At the DFT-HSE06 level, the (10-10) surface of Nb2CuAl3 (P63/mmc) (4.4 Å film) (remark: doubtful: the k-mesh, or the interpolation on it, may be too coarse) shows a workfunction of 4.20 eV.
According to DFT-r2SCAN, the (100) surface of SrRhPdP2 (I-4m2) (4.1 Å film) has a workfunction of 3.40 eV.
At the DFT (LDA) level, the (110) surface of Y4HfN5 (I4/m) (21.3 Å film) shows a workfunction of 1.32 eV.
At the DFT-PBEsol level, SnScTe(100) (P4/nmm) (10.1 Å thick film) shows a workfunction of 4.40 eV.
At the DFT-PBEsol level, CoZr2Sc(100) (Pnma) (6.2 Å thick film) shows a workfunction of 3.59 eV.
According to DFT-r2SCAN, AuAgS2(010) (C2/m) (7.2 Å thick film) has a workfunction of 4.58 eV.
At the DFT (LDA) level, AlRu2Nb(110) (P4/mmm) (6.5 Å thick film) shows a workfunction of 4.67 eV.
According to DFT-PBEsol, NiAuSb(110) (F-43m) (10.6 Å thick film) has a workfunction of 4.89 eV.
At the PBEsol+SOC level, the (001) surface of LiUN2 (I41/amd) (11.0 Å film) shows a workfunction of 2.00 eV.
At the DFT-r2SCAN level, Al2Ni3(100) (Fdd2) (8.4 Å thick film) shows a workfunction of 4.79 eV.
According to r2SCAN+rVV10, NbTiZr2N4(11-20) (P-6m2) (6.1 Å thick film) has a workfunction of 3.92 eV.
At the r2SCAN+D3(BJ) level, a sheet of ZrV2SnSe8 (C2) (1 layer) shows a workfunction of 5.87 eV.
According to mTASK, SnAg(110) (I4/m) (7.5 Å thick film) has a workfunction of 3.88 eV.
At the TM level, a two-dimensional (2D) nanosheet of 1T-CoSe2 (3L) shows a workfunction of 5.52 eV.
At the SOGGA level, a film, in (010) orientation, of AgAu2SrGe (~9 Å thick ({100} of the parent tetragonal lattice), outermost Ge replaced by Pb) shows a workfunction of 3.48 eV.
At the DFT-PBEsol level, Pt5W(010) (Cmmm) (5.9 Å thick film) shows a workfunction of 5.28 eV.